{"formula": "monoclinic SeOI₂", "sg": "P2₁/m, No. 11", "case": "cell parameters taken from SOI₂", "xc": "r2SCAN+D3(BJ)", "hole conductivity effective mass (directional harmonic mean) [m0]": 1.628, "polycrystalline shear modulus in the Voigt-Reuss-Hill approximation [GPa]": 8.83, "E_Hill [GPa]": 21.28, "Poisson's ratio νH in the Hill approximation": 0.206}